Calculated properties

KO2Cl (space group Cmcm), Te substituting for Cl, 1 in 8
functional: r2SCAN0
calculated widest gap near the Fermi level: 2.921 eV
calculated gap between filled and empty levels: 2.921 eV
net spin moment of the cell: 1 μB
largest spin moment on one atom: 0.419 μB